Computed values

Q: What does HISS give for Sn₆SiO₈ (F-43m) (under 2.5 GPa) (remark: without LO-TO splitting)?
A: The maximum zone-center phonon frequency (no LO-TO splitting) is 888 cm⁻¹.

Task: estimate the PET-OMat-S+D3(BJ) (machine-learned potential) result for Li₂HfI₆ (R-3).
Answer: average volume per atom 32.5 Å³/atom

Q: What does SevenNet-0 (machine-learned potential) give for KPO3 (R3m)?
A: The bulk elastic modulus is 11 GPa.

Task: estimate the GGA-PBEsol result for OsNi₅ (Cmmm).
Answer: average volume per atom 11.0 Å³/atom